First-principles data

Ba2Na2OTe2 (No. 49) by r²SCAN+rVV10 → density ρ 4.38 g/cm³, ΔE vs. competing phases 74 meV atom⁻¹, cohesive energy (E_coh) 3.92 eV per atom